Relaxed structures from a DFT study of Ge on In's site at the perfect screw dislocation in InP (F-43m)

They can include metastable forms and reference structures, such as a clean host or a free molecule. Learned potentials proposed many of the starting structures, and made any amorphous part.

The defect in the dipole's cell (GeIn287P288, net moment 1 μB), relaxed in r2SCAN:
576
Lattice="22.1075 -20.4519 2.0873 21.4886 20.4519 -2.0897 0 0 16.707" pbc="T T T"
In 31.322 10.641 -1.014
P 14.398 9.722 -0.8
P 28.895 9.848 -0.785
In 14.392 7.167 -0.709
P 26.502 6.397 -0.58
P 21.651 9.804 -0.566
In 16.805 10.591 -0.638
In 24.062 10.67 -0.606
P 16.805 13.146 -0.602
In 26.463 14.107 -0.631
P 19.252 6.375 -0.544
In 21.657 7.249 -0.52
P 24.054 13.229 -0.533
In 19.208 14.022 -0.507
In 19.28 3.825 -0.387
P 19.187 16.574 -0.339
In 21.584 17.459 -0.318
In 42.368 0.413 0.037
P 21.492 20.004 -0.013
In 6.023 0.497 0.111
In 31.221 0.578 0.133
In 14.701 -3.075 0.412
P 5.918 3.037 0.418
In 29.139 -2.933 0.53
In 37.404 3.743 0.462
P 34.999 2.828 0.649
P 12.35 -4.047 0.74
In 8.326 3.851 0.677
P 31.627 -7.213 0.843
In 12.287 -6.566 0.823
P 8.33 6.418 0.78
In 32.542 7.203 0.932
P 10.748 9.785 1.011
P 32.543 9.771 1.036
In 10.746 7.219 1.125
P 9.839 -7.252 1.19
In 34.036 -6.391 1.214
In 13.172 10.595 1.247
P 34.009 -3.815 1.275
In 30.141 3.914 1.329
P 30.093 6.453 1.257
In 27.694 10.699 1.336
P 13.231 2.891 1.376
P 15.616 6.338 1.416
P 27.698 13.261 1.422
P 11.153 -0.613 1.522
In 18.024 7.204 1.528
In 25.285 7.27 1.499
P 18.02 9.76 1.467
P 25.284 9.828 1.471
In 20.427 10.633 1.524
In 15.579 14.007 1.469
P 4.945 -3.786 1.65
In 36.433 -3.032 1.633
In 7.343 -2.877 1.568
In 15.627 3.78 1.578
P 22.874 6.408 1.576
P 20.418 13.188 1.581
In 22.825 14.059 1.574
P 27.735 2.849 1.657
P 20.494 2.966 1.734
In 22.887 3.857 1.732
P 22.792 16.612 1.752
Ge 27.713 0.456 1.94
P 36.235 -0.496 2.012
P 25.498 -0.35 2.036
In 13.462 0.384 2.001
P 18.211 -0.468 2.108
In 20.599 0.425 2.058
In 38.67 0.375 2.106
In 2.38 0.454 2.09
P 7.239 -0.356 2.176
P 20.804 -17.49 2.415
In 23.204 -16.603 2.418
P 23.133 -3.801 2.381
In 18.285 -3.018 2.382
In 25.548 -2.94 2.433
P 15.887 -3.897 2.525
P 38.638 2.917 2.518
In 4.717 3.877 2.524
P 23.18 -14.047 2.567
In 18.328 -13.262 2.611
In 25.587 -13.178 2.644
In 20.74 -9.817 2.614
P 20.742 -7.253 2.556
In 23.15 -6.37 2.561
P 15.916 -14.14 2.719
P 18.331 -10.698 2.671
P 25.587 -10.617 2.668
P 28 -7.184 2.711
In 15.893 -6.454 2.666
P 30.462 -3.763 2.668
In 11.039 -3.02 2.699
In 27.995 -9.743 2.808
P 9.553 3.126 2.837
In 13.48 -9.869 2.892
P 13.488 -7.312 2.925
In 30.422 -6.333 2.893
In 33.792 3.769 2.854
In 31.323 0.58 3.002
P 33.783 6.339 2.965
In 9.486 0.59 3.09
In 31.331 10.659 3.163
P 35.281 -7.303 3.297
In 8.629 -6.334 3.323
P 11.983 6.352 3.266
In 32.858 -2.956 3.41
P 31.358 3.103 3.387
In 11.988 3.78 3.388
In 28.913 7.274 3.396
P 14.382 9.764 3.38
P 28.909 9.835 3.397
P 8.666 -3.759 3.52
In 14.393 7.202 3.472
In 16.797 10.61 3.539
In 26.459 14.097 3.538
P 19.243 6.357 3.633
P 26.512 6.385 3.561
P 21.647 9.794 3.61
In 24.058 10.661 3.57
P 16.788 13.167 3.572
P 24.053 13.218 3.64
P 37.672 -3.893 3.704
P 16.854 2.918 3.715
In 26.524 3.826 3.725
In 21.648 7.238 3.657
In 19.196 14.036 3.672
In 3.702 -2.951 3.784
In 40.07 -3.018 3.842
P 24.113 3.004 3.83
In 19.259 3.802 3.795
P 19.164 16.59 3.841
P 28.961 -0.27 3.855
In 21.565 17.47 3.864
P 39.983 -0.471 4.128
P 21.857 -0.44 4.134
In 16.901 0.382 4.132
In 24.236 0.47 4.134
P 14.462 -0.487 4.247
P 3.535 -0.416 4.168
In 42.375 0.415 4.174
P 21.459 20.017 4.171
In 35.152 0.334 4.255
In 5.906 0.456 4.251
P 24.424 -17.451 4.487
In 19.559 -16.656 4.524
P 19.509 -3.871 4.475
In 21.906 -2.987 4.454
In 19.525 -6.426 4.641
P 26.746 -3.777 4.574
In 14.635 -3.034 4.586
In 29.137 -2.869 4.598
P 32.832 -0.662 4.596
P 5.944 3.019 4.596
P 19.548 -14.095 4.684
P 26.803 -14.019 4.738
In 21.956 -13.214 4.661
P 21.956 -10.652 4.704
In 24.365 -9.777 4.742
P 17.121 -7.302 4.738
P 24.363 -7.213 4.669
In 37.406 3.758 4.663
In 14.711 -13.286 4.846
In 17.12 -9.86 4.773
In 26.776 -6.346 4.768
In 29.21 -13.165 4.922
P 14.715 -10.73 4.934
P 29.211 -10.609 4.913
P 12.196 -3.78 4.888
P 35.009 2.866 4.868
In 8.325 3.967 4.899
P 31.64 -7.234 5.024
In 12.231 -6.376 4.991
P 8.316 6.5 4.97
In 31.631 -9.793 5.145
In 32.553 7.207 5.106
P 10.751 9.8 5.191
P 32.549 9.774 5.207
In 10.754 7.238 5.301
P 9.834 -7.223 5.369
In 34.085 -6.515 5.393
P 34.117 -4.001 5.439
P 30.136 6.401 5.448
In 13.171 10.608 5.458
In 27.684 10.695 5.501
P 13.212 2.829 5.586
In 30.159 3.83 5.564
P 15.609 6.315 5.586
P 18.018 9.755 5.634
P 25.282 9.807 5.638
P 27.679 13.25 5.598
In 7.365 -2.923 5.718
P 22.876 6.401 5.746
In 18.017 7.196 5.702
In 25.292 7.244 5.66
In 20.426 10.632 5.696
P 20.422 13.19 5.748
In 15.578 14 5.665
In 22.831 14.066 5.744
P 4.953 -3.801 5.818
In 36.472 -3.058 5.815
P 27.738 3.034 5.827
In 15.613 3.751 5.763
P 20.5 2.962 5.903
In 22.896 3.851 5.906
P 22.806 16.622 5.916
In 9.461 0.553 6.042
In 27.83 0.498 6.074
P 18.217 -0.479 6.194
P 36.504 -0.526 6.224
P 25.435 -0.402 6.232
In 20.605 0.416 6.178
P 7.122 -0.416 6.303
In 38.845 0.383 6.278
In 2.364 0.455 6.3
In 13.356 0.347 6.432
In 18.273 -3.024 6.536
P 20.799 -17.49 6.582
In 23.198 -16.607 6.586
P 23.119 -3.829 6.57
In 25.52 -2.941 6.63
P 23.182 -14.049 6.739
P 20.735 -7.261 6.74
In 23.142 -6.387 6.744
P 15.877 -3.909 6.654
P 38.676 2.919 6.692
In 4.712 3.878 6.673
In 18.328 -13.257 6.792
In 25.589 -13.173 6.819
P 25.586 -10.614 6.841
In 20.738 -9.821 6.795
In 15.892 -6.464 6.823
P 30.42 -3.748 6.807
P 15.921 -14.129 6.912
P 18.33 -10.695 6.855
P 27.998 -7.192 6.882
In 13.482 -9.868 7.027
In 28 -9.754 6.978
P 13.479 -7.308 7.02
In 30.41 -6.315 7.043
P 9.543 2.989 6.967
In 11.043 -3.129 7.13
P 32.971 -0.53 7.111
In 33.743 3.756 7.063
P 33.77 6.334 7.15
In 31.325 10.643 7.337
In 32.858 -3.042 7.425
P 11.969 6.346 7.439
P 35.273 -7.289 7.545
In 8.607 -6.356 7.511
In 11.94 3.78 7.54
In 28.904 7.292 7.535
P 11.153 -0.612 7.61
P 31.345 2.971 7.642
In 14.392 7.169 7.644
P 14.399 9.724 7.55
P 28.9 9.844 7.561
P 8.615 -3.796 7.731
In 16.805 10.593 7.716
In 24.066 10.666 7.737
P 16.805 13.147 7.749
In 26.463 14.108 7.717
P 19.256 6.372 7.806
P 26.501 6.422 7.753
In 21.662 7.247 7.829
P 21.653 9.802 7.783
P 24.056 13.226 7.814
In 19.207 14.024 7.847
P 37.664 -3.901 7.919
P 16.887 2.931 7.893
In 26.52 3.868 7.921
In 40.059 -3.02 8.041
In 3.718 -2.936 7.95
P 24.114 3.001 8.006
In 19.282 3.821 7.965
P 19.186 16.577 8.012
In 21.584 17.46 8.036
P 3.62 -0.397 8.343
P 21.78 -0.437 8.315
P 28.935 -0.398 8.254
In 35.113 0.319 8.27
In 17.11 0.403 8.295
In 24.173 0.454 8.276
P 21.491 20.006 8.337
P 14.777 -0.533 8.393
P 39.98 -0.477 8.376
In 42.364 0.415 8.384
In 6.02 0.499 8.463
P 19.479 -3.867 8.648
In 21.879 -2.984 8.623
In 31.286 0.535 8.646
P 24.416 -17.447 8.662
In 19.58 -16.641 8.702
In 21.966 -13.213 8.835
P 24.364 -7.226 8.848
In 19.508 -6.424 8.817
P 26.756 -3.799 8.752
In 14.702 -3.074 8.762
In 29.168 -2.908 8.829
P 5.917 3.039 8.77
In 37.414 3.753 8.821
P 19.561 -14.086 8.859
P 26.806 -14.015 8.914
P 21.96 -10.655 8.88
In 24.369 -9.784 8.921
P 17.1 -7.292 8.917
In 26.773 -6.354 8.942
In 14.695 -13.267 9.027
In 17.105 -9.854 8.952
P 35.023 2.84 9.028
In 8.325 3.853 9.03
In 29.207 -13.14 9.131
P 14.689 -10.699 9.111
P 29.215 -10.584 9.1
P 12.351 -4.046 9.091
P 8.329 6.421 9.132
P 31.629 -7.195 9.194
In 12.287 -6.564 9.174
In 31.639 -9.765 9.323
In 32.561 7.23 9.282
P 10.745 9.792 9.364
P 32.554 9.793 9.39
P 9.84 -7.249 9.541
In 10.744 7.224 9.479
In 34.032 -6.357 9.578
P 30.118 6.507 9.615
In 13.173 10.591 9.597
P 33.996 -3.773 9.665
P 13.233 2.89 9.729
In 30.137 3.975 9.688
In 27.696 10.705 9.678
P 15.62 6.335 9.767
In 25.286 7.281 9.843
P 18.024 9.757 9.817
P 25.284 9.837 9.819
P 27.699 13.267 9.77
In 15.583 13.998 9.825
In 7.343 -2.877 9.92
P 11.157 -0.612 9.873
In 15.631 3.777 9.93
P 22.878 6.405 9.924
In 18.029 7.2 9.879
In 20.431 10.631 9.874
P 20.422 13.186 9.931
In 22.829 14.055 9.924
P 4.945 -3.785 10
In 36.433 -3.034 9.999
P 27.752 3.02 9.997
P 20.496 2.965 10.084
In 22.894 3.851 10.077
P 22.795 16.61 10.103
In 27.71 0.457 10.319
P 36.297 -0.493 10.4
P 25.338 -0.419 10.405
In 13.468 0.383 10.353
In 20.591 0.421 10.4
In 2.38 0.455 10.441
P 18.203 -0.469 10.456
P 7.239 -0.355 10.527
In 38.714 0.386 10.47
P 23.101 -3.839 10.734
In 18.282 -3.018 10.732
P 20.806 -17.488 10.764
In 23.205 -16.601 10.769
In 25.501 -2.956 10.785
P 23.182 -14.045 10.919
P 20.727 -7.268 10.909
In 23.133 -6.394 10.913
P 15.885 -3.894 10.877
P 38.658 2.926 10.872
In 4.717 3.878 10.876
In 18.332 -13.26 10.965
In 25.589 -13.176 10.996
P 18.329 -10.699 11.024
P 25.59 -10.614 11.021
In 20.736 -9.827 10.967
In 15.895 -6.45 11.018
P 30.455 -3.737 11.038
P 15.924 -14.132 11.075
P 28.005 -7.175 11.065
In 11.041 -3.018 11.052
In 13.489 -9.857 11.244
In 27.998 -9.735 11.16
In 30.425 -6.312 11.242
P 9.553 3.125 11.19
In 33.798 3.783 11.198
P 13.491 -7.302 11.278
P 33.785 6.351 11.321
In 9.487 0.589 11.44
In 31.249 0.617 11.546
In 31.334 10.673 11.514
P 35.285 -7.307 11.645
P 11.984 6.35 11.617
In 8.63 -6.33 11.674
In 11.988 3.778 11.739
In 28.903 7.311 11.738
P 14.387 9.755 11.728
P 28.908 9.866 11.749
In 32.839 -2.997 11.841
P 31.354 3.155 11.761
In 14.396 7.194 11.822
P 8.667 -3.755 11.871
P 26.498 6.441 11.93
In 16.801 10.602 11.891
In 24.062 10.659 11.925
P 16.795 13.158 11.925
In 26.462 14.097 11.89
P 19.247 6.355 11.986
In 21.653 7.238 12.005
P 21.65 9.793 11.962
P 24.055 13.217 11.994
In 19.202 14.03 12.025
P 37.683 -3.902 12.06
In 3.704 -2.951 12.136
P 16.857 2.918 12.069
In 19.264 3.799 12.146
In 26.513 3.888 12.053
In 40.079 -3.02 12.2
P 24.115 3.007 12.179
P 19.173 16.584 12.195
In 21.573 17.467 12.218
P 29.004 -0.346 12.446
P 40.006 -0.472 12.495
P 3.535 -0.417 12.52
P 21.801 -0.446 12.502
In 16.907 0.382 12.489
In 42.394 0.416 12.534
In 24.17 0.462 12.468
P 21.468 20.013 12.532
P 14.467 -0.486 12.602
In 35.253 0.379 12.61
In 5.907 0.455 12.603
P 24.425 -17.45 12.839
P 19.496 -3.876 12.829
In 21.891 -2.992 12.8
In 19.575 -16.65 12.878
P 26.738 -3.787 12.919
In 14.638 -3.032 12.94
P 5.943 3.018 12.949
P 19.554 -14.091 13.038
In 21.961 -13.214 13.015
P 24.358 -7.222 13.021
In 19.519 -6.43 12.994
In 29.135 -2.872 12.997
In 37.431 3.775 13.011
P 26.802 -14.018 13.091
P 21.956 -10.654 13.058
In 17.121 -9.859 13.127
In 24.365 -9.782 13.096
P 17.117 -7.302 13.091
In 26.767 -6.346 13.118
P 32.93 -0.607 13.054
In 14.715 -13.28 13.198
P 12.198 -3.775 13.242
P 35.031 2.892 13.215
In 29.21 -13.165 13.275
P 14.716 -10.725 13.288
P 29.209 -10.609 13.265
In 12.234 -6.369 13.345
In 8.325 3.965 13.252
P 8.315 6.498 13.323
P 31.628 -7.226 13.384
In 31.627 -9.79 13.5
In 32.548 7.221 13.451
P 10.751 9.795 13.542
P 32.549 9.785 13.56
P 9.836 -7.212 13.723
In 34.083 -6.554 13.743
In 10.753 7.233 13.652
P 34.136 -4.036 13.808
P 30.12 6.451 13.798
In 13.176 10.589 13.808
P 13.213 2.828 13.94
In 30.12 3.896 13.888
P 15.609 6.314 13.94
In 27.682 10.703 13.86
In 25.286 7.256 14.035
P 18.02 9.753 13.989
P 25.28 9.817 14.006
In 20.429 10.629 14.049
P 27.679 13.257 13.955
In 15.584 13.989 14.017
In 7.367 -2.922 14.072
In 15.614 3.749 14.117
P 22.872 6.408 14.105
In 18.019 7.194 14.054
P 20.426 13.187 14.103
In 22.834 14.063 14.099
P 4.955 -3.801 14.171
In 36.491 -3.077 14.169
P 27.716 3.051 14.162
In 22.893 3.858 14.244
P 20.5 2.964 14.261
P 22.809 16.619 14.272
In 9.462 0.552 14.394
In 27.76 0.519 14.48
P 18.212 -0.478 14.563
P 36.543 -0.541 14.574
P 25.387 -0.406 14.572
In 20.598 0.418 14.555
In 38.881 0.392 14.644
P 7.123 -0.415 14.655
In 2.371 0.453 14.657
In 13.358 0.346 14.787
P 20.807 -17.49 14.939
In 23.205 -16.607 14.942
P 23.107 -3.832 14.919
In 18.273 -3.023 14.894
P 15.877 -3.908 15.011
In 25.505 -2.946 14.962
P 38.682 2.923 15.045
In 4.713 3.875 15.028
P 23.184 -14.05 15.095
In 18.336 -13.251 15.145
In 20.739 -9.821 15.148
P 20.731 -7.262 15.093
In 23.137 -6.389 15.093
In 25.59 -13.176 15.175
P 18.331 -10.691 15.209
P 25.583 -10.617 15.197
P 27.987 -7.201 15.234
In 15.893 -6.463 15.179
P 30.389 -3.756 15.201
P 15.927 -14.116 15.266
In 27.997 -9.762 15.333
P 32.914 -0.61 15.32
P 9.542 2.988 15.32
In 13.483 -9.863 15.38
P 13.48 -7.305 15.375
In 30.395 -6.33 15.416
In 33.744 3.773 15.391
In 11.044 -3.128 15.485
P 33.762 6.342 15.497
In 32.84 -3.131 15.776
P 11.969 6.344 15.791
P 35.282 -7.312 15.89
In 8.608 -6.353 15.867
P 31.323 3.002 15.931
In 11.939 3.778 15.892
In 28.892 7.3 15.896
P 11.153 -0.611 15.965
P 8.616 -3.794 16.087
P 37.675 -3.912 16.272
In 3.721 -2.939 16.305
P 16.886 2.932 16.25
In 26.508 3.835 16.262
In 40.068 -3.026 16.392
P 24.099 3.013 16.361
In 35.122 0.332 16.541
In 24.195 0.475 16.623
P 39.985 -0.484 16.743
P 3.623 -0.4 16.7
P 21.807 -0.431 16.692
P 28.8 -0.377 16.737
In 17.105 0.406 16.659
P 14.774 -0.533 16.753
P 24.418 -17.449 17.019
P 19.485 -3.862 17.005
In 21.885 -2.98 16.977
In 19.589 -16.639 17.058
P 26.738 -3.811 17.09
P 19.561 -14.085 17.214
In 21.966 -13.212 17.19
P 21.958 -10.654 17.235
P 24.356 -7.226 17.2
In 19.511 -6.421 17.173
P 26.805 -14.018 17.269
In 17.106 -9.853 17.307
In 24.365 -9.785 17.276
P 17.102 -7.291 17.272
In 26.766 -6.368 17.297
In 14.693 -13.265 17.379
In 29.207 -13.146 17.485
P 14.688 -10.698 17.465
P 29.212 -10.591 17.455
In 31.638 -9.781 17.677
